Calculations on Fd-3m diamond containing 5.5×10²¹ cm⁻³ of substitutional Al (3.12% of all C sites) (periodic array of neutral dopants, at the undoped r2SCAN lattice, site symmetry -43m) with r²SCAN (remark: not checked against measurements) yield a mean NN distance dNN of Al of 1.776 Å, an off-site displacement of the aluminum atom of 0.00 Å and an average nearest-neighbor distance of the replaced atom in the undoped crystal of 1.541 Å.